First-principles data

F diffusion along the Σ9 (114)[1-10] symmetric tilt grain boundary in bcc W | RPBE (remark: the same calculation in r2SCAN missed its lab check) | E_segr vs the solute in its ground-state site in bulk W (<0 = bound): -3.12 eV